First-principles data

## α-cristobalite SiO2(101) with 4.9 single silanols per nm², band of the Si-O stretch of OH bonded to Hf and Si (mixed with the motion of the slab's own bonds; one mode per cell) at the reacting site after the step O-HfCl3* + H2S → O-HfCl2(SH)* + HCl (earlier: HfCl4 binds at O-H and loses Cl as HCl), 1.6 nm² cell
rev-vdW-DF2 results
remark: such values missed their lab check in r2SCAN+rVV10; the product may have lower forms
ν̃_harm: 795 cm-1

## Ba2Bi3 intermetallic (Immm), r2SCAN structure, axes a < b < c
HSE06 hybrid DFT results
remark: without dispersion, so weakly bound layers or chains may lie too far apart
G/A (ballistic) across (001): 0.0573 ×10¹⁵ S/m²
G/A (ballistic) across (100): 0.218 ×10¹⁵ S/m²
G/A (ballistic) across (010): 0.437 ×10¹⁵ S/m²
G/A (ballistic) across (110): 0.306 ×10¹⁵ S/m²
G/A (ballistic) across (101): 0.200 ×10¹⁵ S/m²
G/A (ballistic) across (011): 0.350 ×10¹⁵ S/m²